DFT results

* bare anatase TiO2(101), reaction AlMe3 → AlMe2* + Me* (dissociative adsorption), 1.16 nm² cell: r2SCAN+rVV10 (remark: charges from the smooth valence density) QTAIM charge on the reacting Ti atom at the transition state 2.27 e, QTAIM charge on the reacting O atom at the transition state -1.38 e, QTAIM charge on the reacting Al atom at the transition state 2.31 e, QTAIM charge on the reacting C atom at the transition state -0.40 e